Simulation summary

* (110) MgSc₃Ir₂ surface (space group #123), film thickness 6.6 Å: HSEsol+SOC workfunction 3.79 eV
* Sc₆GaN₇ (space group #12), point defect S(N) (site 4 of 4), sublattice concentration 1/21: TASK calculated maximum bandgap in the neighbourhood of the Fermi energy 1.101 eV, calculated HOMO-LUMO gap 0.000 eV
* full-Heusler HfNi₂Sn (space group #225): rev-vdW-DF2 DOS within ~0.4 eV of E_F 0.558 states/eV per atom
* (110) CoPt₄Ni surface (space group #123), film thickness 7.7 Å: PET-OMat-S (machine-learned potential) surface energy γ 2.13 J/m2
* MoIr₂Co (space group #38), neutral point defect Vac(Co), 32-atom supercell, referenced to the pure elements: PBEsol formation energy E_f 2.18 eV
* (112̄0) Hf₂PtNiSi₂ surface (space group #160), film thickness 6.3 Å: r2SCAN+rVV10 surface energy γ 2.55 J/m2
* (010) CdHg₄ZnS₆ surface (space group #8), film thickness 18.4 Å: HSE06 calculated band gap 1.43 eV
* In₅Al₂P₇ (space group #1), point defect Si(In) (site 2 of 5), sublattice concentration 1/10: WC (remark: doubtful: it includes the strain energy of another functional's geometry) substitution energy E_sub 0.85 eV
* TiSn₂Pt₂Se₁₀, neutral point defect Vac(Se) (next to 1 Pt and 2 Sn) in a sheet, 30-atom supercell: r2SCAN workfunction 5.18 eV
* Eu₂O₂S (space group #164): r2SCAN volume per atom 17.6 A^3/atom
* (110) Cu₂SnS₂Se surface (space group #36), film thickness 17.3 Å: PBEsol ionisation energy 4.87 eV
* U₂N₂Te (space group #164), neutral point defect Vac(N), 30-atom supercell, referenced to the pure elements: HSE06 (remark: doubtful: it includes the strain energy of another functional's geometry) formation energy E_f 1.28 eV
* Ba₂La₂ZnW₂O₁₂ (space group #148), point defect Ta(W), sublattice concentration 1/4: r2SCAN unit cell dimension a 5.705 Å, lattice parameter c 27.51 Å, average distance from the impurity site to the 6 nearest atoms 1.992 Å, relative change in volume per atom 0.433 %
* Ti3VC2P2 (space group P3m1), neutral C vacancy (next to 6 Ti), 32-atom cell, from the pure elements: HSE06 (remark: doubtful: it includes the strain energy of another functional's geometry) formation energy E_f 2.67 eV
* RuPt (space group #129), point defect Al(Pt), sublattice concentration 1/16: HSE06 DOS within ~0.4 eV of E_F 0.645 states/eV per atom
* YScCu₂O₄ (space group #164): optPBE-vdW (remark: doubtful: it includes the strain energy of another functional's geometry) E_form -2.57 eV atom⁻¹
* V₄Ni₃ (space group #191): r2SCAN+rVV10 volume per atom 11.8 A^3/atom
* La4RhPtTe2 (space group P2/m), neutral La vacancy (next to 2 Pt, 1 Rh and 3 Te), 32-atom cell: optPBE-vdW DOS within ~0.4 eV of E_F 0.625 states/eV per atom
* Ba₅As₂ (space group #2), neutral point defect Vac(Ba) (4-fold site), arsenic-rich, 28 atoms/cell: SevenNet-l3i5 (machine-learned potential) formation energy E_f -0.71 eV
* Li2Nb2Se3S (space group P3m1): r2SCAN hole effective mass m_h* harmonically averaged over directions 0.622 m₀
* Rh2Pt7 (space group P-31m): PBEsol DOS within ~0.2 eV of E_F 1.842 states/eV per atom, modulus of rigidity (Hill average) 89.44 GPa, Young's modulus E in the Hill approximation 243.3 GPa, single-crystal elastic constant C11 417.9 GPa, single-crystal elastic constant C12 236.8 GPa, single-crystal elastic constant C13 218.6 GPa
* Cr₂FeAl (space group #216): PBEsol (remark: doubtful) single-crystal elastic constant C12 152.7 GPa, single-crystal elastic constant C44 123.3 GPa, highest spin moment of any atom 1.095 μB, Hill-averaged Poisson ratio 0.282, longitudinal wave velocity of the polycrystalline aggregate 7.256 km s⁻¹, v_t (polycrystal) 3.998 km s⁻¹
* IrAl₃ (space group #194): LDA DOS within ~0.4 eV of E_F 0.229 states/eV per atom
* In₃GaAs₂Sb₂ (space group #25), point defect Pb(In) (site 2 of 2), sublattice concentration 1/12: r2SCAN substitution energy E_sub 1.17 eV
* YAgSn₂S₄ (space group #10): MACE-MPA-0 (machine-learned potential) volume per atom 23.5 A^3/atom
* Ta₃MoRh₂Co₂ (space group #42): PBEsol volume per atom 14.3 A^3/atom
* (110) CuAsTe₃ surface (space group #36), film thickness 12.4 Å: PBEsol workfunction 4.60 eV
* VMo₄GeSi₂ (space group #140): r2SCAN unit cell dimension a 9.692 Å, lattice parameter c 4.841 Å, density 8.232 g/cc, nearest-neighbor distance averaged over all atoms 2.517 Å, minimum atomic pair distance r_min 2.420 Å
* NbRu₃Ni₂Al₄ (space group #38), neutral point defect Vac(Al) (next to 6 Al, 2 Ni and 6 Ru), 40-atom supercell, referenced to the pure elements: r2SCAN formation energy E_f 3.42 eV
* TaCo₅Cu₂ (space group #139): PBEsol (remark: doubtful: it relaxed to a cell whose proportions differ from the given one's by over 8%) volume per atom 11.3 A^3/atom
* Ti₆ZnBi (space group #200), point defect Sb(Bi), sublattice concentration 1/4: SG4 DOS within ~0.4 eV of E_F 1.407 states/eV per atom
* Ba4PbAt4 (space group C2/m): PET-MAD-S 1.6 (machine-learned potential) (remark: without LO-TO splitting) ω_max(Γ) 97 cm^-1